DFT results

Ag<sub>7</sub>Pt<sub>3</sub>, film with its surfaces parallel to the (110) planes, ≈9-Å-thick layer, film plane {111} in the underlying cubic frame; r2SCAN; work function: 4.84 eV
RuCoYGe<sub>2</sub> (#119), (100)-oriented surface, 6.1 Å thick film; PBEsol; work function: 4.37 eV